DFT results

[MACE-MPA-0 (machine-learned potential)] CuAgCl2 (P-4m2), at 2 GPa (remark: doubtful: it relaxed to a cell whose proportions differ from the given one's by over 8%): atomic volume = 22.6 A^3/atom
[vdW-DF] cubic Au6AsPO8 (P23): atomic volume = 15.8 A^3/atom